At the PET-OMat-S (machine-learned potential) level, In1 Pd1 U1 in #189 shows a volume of 22.2 Å³/atom.
At the SevenNet-0 (machine-learned potential) level, oxygen incorporated on the nitrogen sublattice (O_N) (site 2 of 7) in Al1 N7 Sc5 Y1 in #8 (site fraction 1/14) shows a substitution energy of -2.95 eV.
According to r²SCAN, K3 Ni1 O2 in #136 has a lattice constant a of 6.048 Å, a lattice constant c of 6.901 Å, a density of 2.737 g/cm³, a mean distance to the nearest neighbour of 2.222 Å and a shortest distance between two atoms of 1.752 Å.
At the r²SCAN level, the (100) surface of Ni2 Si1 Sr1 in #59 (6.0 Å thick film) shows a work function of 3.34 eV.
According to HSE06, a slab cut parallel to the (100) plane of Al2 O1 Y4 (thickness ≈ 11 Å, indices referred to the ordered cell, Sc substituted for the outermost Y) has a work function of 3.10 eV.
At the SevenNet-0 (machine-learned potential) level, Ag1 I2 Rb1 in #119 shows a bulk modulus of 13 GPa.
According to PBEsol, V substituting for Zr in BaZrO3 in I4/mcm (1 in 8) has a net spin moment of the cell of 1 μB and a largest spin moment on one atom of 0.772 μB.
According to PBEsol, the (10-11) surface of SrMg2P2O8 in P-3 (7.8 Å film) has an ionization energy of 6.41 eV.